We ran PET-OMat-S (machine-learned potential) on FeCo4Si2 (space group R-3m) and found that its incompressibility is 196 GPa.